Calculated properties

* MgSiO3 post-perovskite (space group Cmcm), -2% equibiaxial strain in (001): HSE06 hybrid DFT longest distance from Si to its first shell of neighbours 1.796 Å, strain normal to the (001) plane 0.820 %
* MoNi7 (space group Fm-3m): DFT (PBEsol) formation energy 0.03 eV/atom